Calculated properties

## a-SiO2 (4.1 OH/nm²), bis(cyclopentadienyl)ruthenium adsorbed on a full inhibitor layer of trimethoxy(propyl)silane (bound by Si(nPr)(OMe)3 + H* → SiC5H13O2* + CH4O; 2.8 per nm²), less one molecule per cell,, 1.45 nm² cell
transition-state theory on r2SCAN+rVV10 results
remark: not checked against measurements; one patch of a glass that a learned potential made; the slab has a lower form; with estimated vibrations
Arrhenius activation energy Ea,des for desorption of the intact molecule, T = 250 °C: 0.62 eV
log10 of the prefactor of molecular desorption in s⁻¹ at 250 °C: 16.3
log10 of the first-order rate constant for molecular desorption in s⁻¹ at 150 °C: 8.9
log10 of the first-order rate constant for molecular desorption in s⁻¹ at 250 °C: 10.4
log10 of the first-order rate constant for molecular desorption in s⁻¹ at 350 °C: 11.3

## t-HfO2 (100) slab in vacuum (P42/nmc, 8 cation layers), indexed on a 3.6 × 3.6 × 5.2 Å cell, with 1 × (O replaced by 2 F) on each face per 37 Å² cell
r2SCAN+rVV10 results
remark: not checked against measurements; it may have no barrier to the lower form; only metastable
ECoN in cation layer 7 (numbered from the side with the higher vacuum level): 7.0
ECoN in cation layer 8 (numbered from the side with the higher vacuum level): 5.8

## Ru(0001), with a quarter layer of O in hcp hollows (2×2), surface Ru atom (bonded to 9 Ru, and to O of the adsorbate; 1.2 Å below the adsorbate-free surface's top heavy atom; one of 3 alike) beside reacted RuO4 (split into O2Ru (on Ru) and 2 × O (on Ru)), coverage 0.99 per nm²
r2SCAN on r2SCAN+rVV10 geometries results
remark: other products may be lower
Ru Bader charge (ground state): 0.27 e
Bader charge of Ru with the core hole (hole charge included): -0.05 e
CLS_max − CLS_min for Ru 3d5/2 over like atoms (initial state): 0.11 eV

## orthorhombic HfO2(100) on amorphous SiO2, O atom (bonded to 2 Si at 1.62 Å with an angle of 121°; 6.2 Å into the amorphous SiO2 from the interface) in a stack
HSE06 ΔSCF results
remark: atoms' shifts narrowly missed their lab check; one small model of the interface; includes this model's interface dipole
O 1s photoelectron peak shift in binding energy, zeroed at the mean line within the orthorhombic HfO2 film: 1.69 eV

## Y-doped wurtzite AlN (8.33% of cations replaced), dopants in full columns along [0001], stress-free, Al44Y4N48 cell, uniform polarization reversal through the layered hexagonal structure
DFT (PBEsol) results
remark: not checked against measurements
barrier height for polarization switching: 240.0 meV per formula unit
end-point energy difference of the switching path (final minus initial) at fixed dopant arrangement: 0.0 meV per formula unit

## H2S on the bare Ta-terminated θ-TaN(0001) surface, coverage 1.12 per nm², intact
r2SCAN+rVV10 results
remark: the surface is metastable, as it has a lower form; at best metastable, as a reacted form is lower in r2SCAN+rVV10
shortest bond length between an S atom of the adsorbate and an Ta atom of the surface: 2.47 Å
largest S-H bond length change, adsorbed minus free molecule: 0.033 Å

## bare CoSi2(111), ending in a Si-Co-Si trilayer, O atom (bonded to H and C, and to Si of the surface) of intact adsorbed MeOH, coverage 0.91 per nm²
PBEsol ΔSCF on r2SCAN+rVV10 geometries results
remark: not checked against measurements
core-level O 1s binding-energy shift (relative to O bonded to H and C in gaseous MeOH, after adding the adsorbate-free surface's work function): 0.22 eV

## Ge dangling-bond site (backing atoms Ge, Ge, O) with incorporated fluorine in the vicinity of the interface of Al2O3 with (001)-oriented Ge, 0.2 Å into the Ge from interface 2, the lower (001) face of Ge against Al2O3
hybrid DFT (HSE06) results
remark: one site in one model; the site was built around H, so may be tight; a lower structure may be missing; not checked against measurements
defect binding energy (positive if binding is favorable) relative to F_i placed 7.1 Å inside the Ge, with the Fermi energy at the VBM of Ge: 1.41 eV
Eb (relative to F_i at 7.1 Å depth in Ge, EF = EV + Eg/2 of Ge, positive if bound): 1.36 eV
BE vs. interstitial F at depth 7.1 Å in Ge (EF at Ge CB edge, positive = bound): 0.69 eV

## Si(100)-(2×1) surface with every surface dimer terminated by one H per atom, etch step (*Si)2(*SiH)SiCl + Cl(g) → Si-Cl-Si, with the radical bridging the two atoms whose bond has parted (Cl• breaking the Si-Si dimer bond), 1.18 nm² cell
RPBE//r2SCAN+rVV10 results
remark: not checked against measurements; the product isn't quite the equation's; without the halogen atom's spin-orbit coupling
E_rxn at the lowest-energy site found, separated reactants → product: -1.23 eV

## IGZO (InGaZnO4) in P2/m, pair made of gallium-site aluminum and a zinc vacancy defect, Ga and Zn ordered in rows, charge -1, spin 1/2, about C1 symmetry, nucleus: Ga with 4 O at 1.83 to 1.89 Å, 2.39 Å from the atom with the most spin
DD-PBE0 on HSE06 geometries results
remark: this charge is never the stable one
⁶⁹Ga nuclear quadrupole coupling eQV_zz/h: -20.3 MHz
local spin population from Voronoi analysis: -0.005 electrons

## gaseous Sr(C5Me5)2, name: bis(pentamethylcyclopentadienyl)strontium
ωB97M-V//ωB97X-D3(BJ) results
C 2p character of the orbital vacated on vertical ionization: 88 %
H 1s character of the orbital vacated on vertical ionization: 10 %
rms radius of the orbital vacated by ionization without geometry relaxation: 2.3 Å

## β-Si3N4(0001) with 6.0 OH and 6.0 NH per nm², reaction C4H12NOSi* + H* → C4H13NOSi at a full inhibitor layer of bis(dimethylamino)dimethylsilane (bound by SiMe2(NMe2)2 + H* → SiC4H12N* + C2H7N; 2.0 per nm²), 1.50 nm² cell
transition-state theory on ωB97M-V//r2SCAN+rVV10 results
remark: r2SCAN+rVV10 missed its lab check on layers' densities and losses; the products lie above the transition state; the slab has a lower form
Arrhenius Ea,fwd at 250 °C: 2.72 eV
log10 of the first-order rate constant of the forward reaction in s⁻¹ at 250 °C: -15.0

## gas-phase reaction Se(SiMe3)2 + NH3 → Se(SiMe3)(NH2) + SiHMe3
transition-state theory on ωB97M(2)//PBE0-D3(BJ) results
remark: not checked against measurements; a lower saddle may have been missed; the barrier from the reactants' complex may be much higher
log10 of the rate per molecule in s⁻¹ at a co-reactant partial pressure of 100 Pa and 200 °C: -41.0
log10 of the rate per molecule in s⁻¹ at a co-reactant partial pressure of 100 Pa and 300 °C: -33.3
log10 of the rate per molecule in s⁻¹ at a co-reactant partial pressure of 100 Pa and 400 °C: -27.9

## bare rutile SnO2(110), ordered monolayer of the thiol C8H18S (R-SH → RS* + H*, R = octyl, H* on a surface anion)
optB88-vdW on rev-vdW-DF2 geometries results
remark: not checked against measurements; sensitive to the slab's thickness; a small difference, which magnifies errors; at one density or more, the slab's gap closes, so charge may pass between its sides
reaction energy per additional molecule as coverage goes from 3.11 to 4.66 nm⁻² (negative if favourable): -1.0 eV

## Si40O40N18C10H14 model of amorphous SiOCN with 11 at.% hydrogen, one He atom, at one cell's lowest site, centred 2.88 Å from the nearest atom of the undisturbed glass, closest contact He to H 2.87 Å
PBE0-D3(BJ) on r2SCAN+rVV10 geometries results
remark: not checked against measurements; the glass is a bond-switching model
gas insertion energy E_ins (w.r.t. the free gas, negative for binding): -0.05 eV

## bare Cu(111), reaction RuO4 → RuO3* + O* at a full inhibitor layer of acetic acid (bound by AcOH → C2H3O2* + ½ H2; 6.7 per nm²), less one molecule per cell,, 1.48 nm² cell
r2SCAN+rVV10 results
remark: the inhibitors move aside, over an unknown barrier
reacting Ru···O separation at the transition state: 2.78 Å
reacting Ru···Cu separation at the transition state: 2.84 Å
reacting O···Cu separation at the transition state: 1.90 Å

## t-Hf0.5Zr0.5O2 (space group P42/nmc) with 3.12% Si on cation sites and 1.56% uncompensated V_O per O site, stress-free, one quasi-random Zr16Hf15SiO63 cell
r2SCAN+rVV10 results
ECN of Si: 4.0
mean bond length of silicon atoms: 1.674 Å
ECN of Hf: 6.5
mean bond length of hafnium atoms: 2.131 Å
ECN of Zr: 6.5
mean bond length of zirconium atoms: 2.152 Å

## EtSH adsorbed on fluorinated wurtzite ZnO(10-10), with 11.9 F per nm², coverage 0.75 per nm², intact
ωB97M-V//r2SCAN+rVV10 results
remark: not checked against measurements; the surface is metastable, as it has a lower form; a bond of the surface opens
adsorbate binding energy Eb (more negative = stronger binding): -1.10 eV

## clean Rh(111), C atom (bonded to 3 H and C) of intact adsorbed EtSH, coverage 1.01 per nm²
r2SCAN ΔSCF on r2SCAN+rVV10 geometries results
remark: not checked against measurements; at best metastable, as a reacted form is lower; the hole is probably overscreened in this small cell
core-level C 1s binding-energy shift (relative to C bonded to 3 H and C in gaseous EtSH, after adding the adsorbate-free surface's work function): -0.65 eV
final-state (screening) part of the C 1s shift (relative to C bonded to 3 H and C in gaseous EtSH, after adding the adsorbate-free surface's work function): -1.96 eV

## C in place of one Co atom 4.3 Å below the Co/Si-terminated CoSi(100) surface, C relaxes off the site
rev-vdW-DF2 results
remark: this method missed its lab check on pure metals; the clean slab may be magnetic; run without spin, though it may be magnetic
substitutional formation energy (C from CH4(g) − 2 H2(g), Co to ferromagnetic solid Co): 5.44 eV

## Hf-substituted anatase TiO2 (5 Hf on Ti sites per 8 formula units), one quasi-random cell, stress-free, space group P2, the ideal anatase cell's axes a ≤ b, single domain at 0 K and fixed strain
r2SCAN+rVV10 with PBEsol's Born charges and ε∞ results
remark: this method missed its lab check
avg. static dielectric constant κ: 20.8
εs along a: 22.9
static permittivity in the b direction: 22.9
static permittivity parallel to the c axis: 16.7

## polar orthorhombic (Pca21) ZrO2 with B on 6.25% of the cation sites and compensating vacancies on 1.56% of the O sites, stress-free, one quasi-random Zr30B2O63 cell
HSE06 on r2SCAN+rVV10 geometries results
remark: not checked against measurements
theoretical E_gap (counting any defect levels): 5.24 eV

## a-GaZnO (Ga:Zn = 1:1), Ga atom (bonded to 4 O; 3.44 Å from the defect) at interstitial H (charge -1; as H on metal; nearest metals Ga at 1.6 Å, Zn at 2.4 Å, Ga at 3.0 Å, Ga at 3.2 Å and Zn at 3.3 Å)
DFT (r2SCAN) results
remark: not checked against measurements; a learned potential made the glass; usually not the lowest form at this charge; without the cell's charged background, about 0.2 eV higher per unit of positive charge; with the core hole its sign may differ
initial-state Ga 1s core-level binding energy shift relative to the Ga average in the defect-free film: 0.21 eV
Ga 1s BE shift (initial state only, same atom, defective minus pristine): 0.04 eV

## Pt(CH3)2(CO)2/PtSi(011), Si-terminated, axes b < a < c
rev-vdW-DF2 results
zero-point energy change on adsorption (ΔZPE): -0.01 eV
q_ads (Bader): -0.89 e
adsorbate-induced work function change, one adsorbate per 1.58 nm²: -0.05 eV
largest harmonic frequency of the adsorbed species: 3048 cm-1